Simulation summary

r2SCAN gives Ag in hcp Ru at the symmetric tilt grain boundary with boundary plane (11-23) and rotation axis [1-100] (replacing Ru at the most open boundary site, coverage of one solute atom per 0.83 nm²) (remark: this method missed its lab check) an E_seg relative to a substitutional site in bulk Ru (negative if bound) of -1.25 eV.
r²SCAN+rVV10 gives a single Mn adatom on Mo(110) under 3% of biaxial tension a nearest-neighbor Mo distance at the lowest-energy site of 2.60 Å, a zad − z_top(clean) at the lowest-energy site of 2.01 Å, a Bader charge in the ground-state adsorption site of 0.20 e and an adatom spin moment magnitude (Hirshfeld) at the preferred adsorption site of 4.40 μ_B.